crystal  symmetry  case  functional  remark  density of states within about 0.2 eV of the Fermi level [states/eV per atom]
(100) tetragonal LaNiBN surface  No. 129  7.4 Å slab  DFT (LDA)  -  0.454
IrCoGeSi  P21  (100) surface, 9.2 Å film  r²SCAN+rVV10  -  0.689
elemental antimony  -  film, in (10-11) orientation,, t ≈ 11 Å, outermost Sb atoms replaced with In  DFT-PBE  doubtful: a label or description may not fit the structure that was computed  0.299
(0001) dhcp aluminium surface  -  16.2 Å slab  DFT-r2SCAN  -  0.442
(11-20) rhombohedral copper gallium ditelluride surface  No. 166  6.0 Å slab  DFT-PBE  -  0.710
(101) tetragonal SrNi2Ge2 surface  No. 139  7.7 Å slab  DFT-PBEsol  -  0.597
(10-10) rhombohedral RuNi surface  No. 166  6.0 Å slab  DFT-r2SCAN  -  1.714
(10-11) hcp copper surface  -  7.9 Å slab  PBEsol+D3(BJ)  -  0.343